Crystal  Symmetry  Case  Method  Remark  Calculated bandgap energy [eV]  experiment
Ta3Mo3ZnGe  R3  +2.4% uniaxial strain along [0001]  PBEsol  -  0.0  -
PtPdTe4  P21/c  -2.4% uniaxial strain along [001]  HSE06  -  0.0  -
InBiOF₅  C2/m  -  r2SCAN  doubtful: so small a gap may close between the k-points  0.1  -
Sc2InN3  Immm  -  HSE06  -  2.3  -
InAlAsBi  R3m  on the lattice of InAlAsSb  LDA  -  0.0  -
GeSi₃C₄  Amm2  -  GFN1-xTB (tight binding)  -  2.0  -
AgIn  P-6m2  (0001) in-plane biaxial strain of +3%  PBEsol  -  0.0  -
Ga₄P₂AsSb  Pmm2  (100) in-plane biaxial strain of -1%  PBEsol  -  0.3  -
NdOI  P4/nmm  -  PBEsol  -  0.0  -
Ga₂AlAs₃  Imm2  -  GW (G0W0@PBE)  -  1.5  -
Al₂B₂N₃P  Pmm2  -  PBE  -  1.2  -
In2GeSiO7  Cm  -1.2% biaxial strain in the (010) plane  PBE0@PBE  -  4.8  -
Zn2AsF  R3m  at 5 GPa  PW91  doubtful: the gap is so narrow that the bands may be crossed or inverted  0.1  -
WMoS₄  -  2D sheet, biaxially strained in plane by -1%  HSE06  -  2.4  -
HfZrS₄  P-4m2  -  GLLB-SC  -  1.8  -
In2GaAlAs4  Cm  -  HSEsol  -  0.7  -
AlBN₂  P3m1  (0001) in-plane biaxial strain of -1.2%  GW (G0W0@PBE)  -  5.4  -
WC-type TaC  P-6m2  -  BLYP  -  0.0  -
AgInBr₂  P-3m1  -  B3LYP  -  2.7  -
BiBPAs  R3m  -  r2SCAN  -  0.0  -
CaZnCl4  -  sheet, +0.75% biaxial strain in its plane  HSE06@PBE  -  5.5  -
Ba₂SnTiO₆  P4/mmm  pressurized to 3 GPa  PBE+U  -  2.7  -
Cd2ZnCl6  -  sheet, on the lattice of Mg2ZnCl6  HSE06@PBE  -  5.4  -
Mn2Co2N  P4/mmm  -1% biaxial strain in the (110) plane  WC  -  0.0  -
Ge₃SSe₂  P-3m1  -  B3LYP  -  0.8  -
Cs₄P₃Cl₃  Cm  -  HSE06  -  1.3  -
BN  P6₃/mmc  starting prototype: NiAs  LDA  -  1.6  BN (hexagonal, P63/mmc): band gap 5.96 eV
rock-salt SnTe  Fm-3m  at 1 GPa  LDA  -  0.0  SnTe (NaCl type, Fm-3m) at ambient pressure: band gap 0.18 eV (300 K)
ZrTe2  Pa-3  -  r2SCAN+D3(BJ)  -  0.0  -
RbAlO2  Fd-3m  +1.5% biaxial strain in the (110) plane  HSE06@PBE  -  4.8  -
Sb₂TeSe  P3m1  -  HSE06  -  0.2  -
YO  F-43m  (110) in-plane biaxial strain of -2%  PBE  -  0.0  -